CuScS2 in P2/m
functional: DFT-r2SCAN
E above hull: 0.0 meV atom⁻¹
atomization energy per atom: 4.95 eV per atom
density: 3.95 g/cm³

monoclinic AuRhHf2 in C2/m, No. 12
functional: DFT-r2SCAN
σ_abs/V for a small spherical nanoparticle in water at λ = 400–700 nm: 17 μm²/μm³
σ_abs/V for a small spherical nanoparticle in water at λ = 700–1350 nm: 4.6 μm²/μm³

rhombohedral Pd6Y2B in R-3m, No. 166
functional: DFT-r2SCAN
bare intraband plasma frequency ħω_p: 3.21 eV
minimum principal-axis bare plasma energy ħω_p,min: 3.02 eV
ħω of the lowest plasmon: 10.79 eV
fraction of incident sunlight absorbed by an opaque specimen: 46 %
visible light transmittance of a 10 nm film: 23 %
energy width ΔE of the hyperbolic window: 0.00 eV

rhombohedral InYK2Cl6 in R3, No. 146
functional: DFT-HSE06
calculated smallest valence-to-conduction band separation at the same k-point: 4.49 eV
calculated band gap including spin-orbit coupling: 4.44 eV

tetragonal Sn2Ni2La in I4/mmm, No. 139
functional: DFT-r2SCAN
Sn 5s orbital occupancy per atom: 1.4
DOS-weighted average of E − EF over occupied Sn 5s states: -7.79 eV
Sn 5p orbital occupancy per atom: 2.9
DOS-weighted average of E − EF over occupied Sn 5p states: -2.83 eV

orthorhombic ZrY5 in Cmmm, No. 65
functional: DFT-r2SCAN
Y 4d orbital occupancy per atom: 2.1
DOS-weighted average of E − EF over occupied Y 4d states: -1.01 eV
Zr 4d orbital occupancy per atom: 3.0
DOS-weighted average of E − EF over occupied Zr 4d states: -0.90 eV

Sr2RhPdIn4 in Amm2
functional: DFT-r2SCAN
electronic density of states at the Fermi level N(EF): 0.43 per eV per atom

tetragonal MgAs2O4 in P4_2/mbc, No. 135
functional: DFT-r2SCAN
As 4s orbital occupancy per atom: 1.4
barycentre of the filled part of the As 4s band referenced to the valence band edge Ev: -7.19 eV
As 4p orbital occupancy per atom: 1.7
barycentre of the filled part of the As 4p band referenced to the valence band edge Ev: -4.02 eV
O 2p orbital occupancy per atom: 5.1
barycentre of the filled part of the O 2p band referenced to the valence band edge Ev: -3.44 eV

triclinic GdNaBr4 in P-1, No. 2
functional: r2SCAN+rVV10
Gd–Br nearest-neighbor distance: 2.76 Å
Na–Br nearest-neighbor distance: 2.91 Å

orthorhombic Al4Au4Mg3 in Immm, No. 71
functional: DFT-r2SCAN
imaginary part of the interband dielectric function at 0.5 eV: 86
imaginary part of the interband dielectric function at 0.75 eV: 64
imaginary part of the interband dielectric function at 1 eV: 54
imaginary part of the interband dielectric function at 1.25 eV: 41
imaginary part of the interband dielectric function at 1.5 eV: 27
imaginary part of the interband dielectric function at 2 eV: 17

monoclinic VNbO4 in C2/c, No. 15
functional: r2SCAN+U
energy separation to the next valence band of the same spin: 0.10 eV

CaMgSe2 in R-3m
functional: DFT-r2SCAN
valence-band hole effective mass within the ab plane: 1.2 mₑ
mh* (∥ c): 0.35 mₑ